{"formula": "AgZn8", "sg": "C2/m", "xc": "DFT-r2SCAN", "C11 [GPa]": 139, "C12 [GPa]": 66.6, "C13 [GPa]": 78.7, "C22 [GPa]": 128, "C23 [GPa]": 85.3, "C33 [GPa]": 145}
{"formula": "Mn3TeO8", "sg": "No. 36", "xc": "r2SCAN+U", "C44 [GPa]": 57.0, "C55 [GPa]": 66.2, "C66 [GPa]": 63.1}
{"formula": "SnAl2OCl6", "sg": "No. 14", "xc": "r2SCAN+rVV10", "C11 [GPa]": 26.1, "C12 [GPa]": 8.2, "C13 [GPa]": 9.3, "C22 [GPa]": 17.6, "C23 [GPa]": 5.3, "C33 [GPa]": 26.5}
{"formula": "InAu2Sb", "sg": "No. 6", "xc": "DFT-r2SCAN", "C46 [GPa]": -2.9}
{"formula": "Cu3Te2", "sg": "No. 113", "xc": "DFT-r2SCAN", "remark": "elastically unstable", "C11 [GPa]": 55.6, "C12 [GPa]": 72.3, "C13 [GPa]": 63.2, "C33 [GPa]": 101, "C44 [GPa]": 20.1, "C66 [GPa]": 12.3}
{"formula": "Y5TiN6", "sg": "C2/m", "xc": "DFT-r2SCAN", "C44 [GPa]": 135, "C55 [GPa]": 136, "C66 [GPa]": 133, "C15 [GPa]": -0.5, "C25 [GPa]": -0.7, "C35 [GPa]": 0.6}
{"formula": "ScUS3", "sg": "Cmcm", "xc": "DFT-r2SCAN", "C11 [GPa]": 162, "C12 [GPa]": 50.3, "C13 [GPa]": 49.8, "C22 [GPa]": 124, "C23 [GPa]": 61.2, "C33 [GPa]": 155}
{"formula": "Zn5Ag2Rh", "sg": "No. 139", "xc": "DFT-r2SCAN", "C11 [GPa]": 166, "C12 [GPa]": 98.5, "C13 [GPa]": 112, "C33 [GPa]": 149, "C44 [GPa]": 76.1, "C66 [GPa]": 55.9}
{"formula": "Ir3Te4Se2", "sg": "C2/m", "xc": "DFT-r2SCAN", "C46 [GPa]": 5.2}
{"formula": "Sn8Ni3La4", "sg": "No. 25", "xc": "DFT-r2SCAN", "C44 [GPa]": 45.5, "C55 [GPa]": 40.0, "C66 [GPa]": 46.0}
{"formula": "In4Cu3Sr8N5", "sg": "No. 71", "xc": "DFT-r2SCAN", "C44 [GPa]": 31.4, "C55 [GPa]": 30.2, "C66 [GPa]": 25.7}
{"formula": "Sn2InNi9", "sg": "No. 123", "xc": "DFT-r2SCAN", "C11 [GPa]": 260, "C12 [GPa]": 137, "C13 [GPa]": 144, "C33 [GPa]": 258, "C44 [GPa]": 107, "C66 [GPa]": 108}
{"formula": "RhNiMg4La2", "sg": "No. 38", "xc": "DFT-r2SCAN", "C11 [GPa]": 74.2, "C12 [GPa]": 56.4, "C13 [GPa]": 34.3, "C22 [GPa]": 59.5, "C23 [GPa]": 39.6, "C33 [GPa]": 103}
{"formula": "RhMnGeO6", "sg": "No. 102", "xc": "r2SCAN+U", "C11 [GPa]": 317, "C12 [GPa]": 231, "C13 [GPa]": 171, "C33 [GPa]": 509, "C44 [GPa]": 115, "C66 [GPa]": 241}
{"formula": "Ni2VTeSe2", "sg": "P21/m", "xc": "r2SCAN+rVV10", "C44 [GPa]": 39.6, "C55 [GPa]": 20.9, "C66 [GPa]": 18.5, "C15 [GPa]": 4.8, "C25 [GPa]": 4.9, "C35 [GPa]": 26.5}
{"formula": "W5Nb3", "sg": "No. 229", "xc": "DFT-r2SCAN", "C11 [GPa]": 447, "C12 [GPa]": 176, "C44 [GPa]": 85.5}